crystal	case	functional	remark	ε(+1/0) − E_v [eV]	E_c − ε(+1/0) [eV]
cubic gallium monoarsenide	nearest-neighbor Ga_As–H_i pair, net spin 0 μB at charge +1 and 1 μB at charge 0	DFT (r2SCAN)	the spin is unsure; this method missed its lab check	0.01	0.95